Computed values

Formula	Space group	Theory	Bulk modulus B0 [GPa]
Pb2InTe2Br	#11	r2SCAN+rVV10	25
Cu2MgSiSe4	I-42m	r2SCAN+rVV10	69
Ni16GaSi31	#160	DFT (r2SCAN)	156
Na4W5S20	#1	r2SCAN+rVV10	28
TcTe7S4O28	P1	r2SCAN+rVV10	37
TaNb2Au	P4/nmm	DFT (PBEsol)	199
Y2MgRh2	#127	DFT (PBEsol)	95
Mg2Pt2SnO6(OH)4	#148	DFT (r2SCAN)	48
CoPt3Cu2	#123	DFT (r2SCAN)	215
HfH2TeO6	P1	r2SCAN+D4	77
Sr4Bi2Se	#122	DFT (r2SCAN)	31
Zn2Rh3O8	R-3m	DFT (r2SCAN)	154